| compound | symmetry | case | theory | remark | ΔE_sub [eV] |
|---|---|---|---|---|---|
| TlCuS | P4/nmm | Cl substituting for S, 1 in 8 | LDA | doubtful: it includes the strain energy of another functional's geometry | -0.2 |